Calculated properties

| crystal | symmetry | system | functional | remark | result |
|---|---|---|---|---|---|
| AsAu3Ba2Pb4 | P-4m2 | constrained to the Ba2Au3Sn4As lattice | HISS | - | DOS near EF (about ±0.2 eV) 0.326 states/eV per atom |
| As3Sc2Y | I4/mmm | - | WC | - | DOS near EF (about ±0.2 eV) 0.127 states/eV per atom |
| HgSnZnSe3 | P3m1 | - | rMS-RPBEl | - | DOS near EF (about ±0.2 eV) 0.228 states/eV per atom |
| 2H-TaTe2 | P63/mmc | - | r2SCAN+rVV10 | - | DOS near EF (about ±0.2 eV) 0.891 states/eV per atom |
| V5Se4 | I4/m | +1.5% biaxial strain in the (001) plane | DFT (r2SCAN) | doubtful: the average over energy may be far from the value at the Fermi level itself, and can even change the other way | DOS near EF (about ±0.2 eV) 0.682 states/eV per atom |
| Fe3Ir4Si | I4/mmm | - | DFT-PBEsol | not the ground state | DOS near EF (about ±0.2 eV) 1.104 states/eV per atom; spin polarisation near the Fermi level -29.79 %; G_Hill 107.7 GPa; E_VRH 281.9 GPa; elastic constant C11 338.0 GPa; elastic constant C12 145.3 GPa |
| Au2In2Sb | P3m1 | at 1 GPa | revTPSS | - | DOS near EF (about ±0.2 eV) 0.397 states/eV per atom |
| Ga2Ge2Te5 | P-3m1 | - | MN12-SX | - | DOS near EF (about ±0.2 eV) 0.201 states/eV per atom |